a hydrogen-like model (on r²SCAN's band mass) gives a Ga-for-Mg substitution in tetragonal Hf1 Mg1 N4 W1 (P4122) (remark: a hydrogen-like estimate) a Ga donor level below the conduction band minimum (HSE06) of 0.01 eV and a distance of the deepest charge transition level from the closer band edge, calculated with HSE06 of 0.01 eV.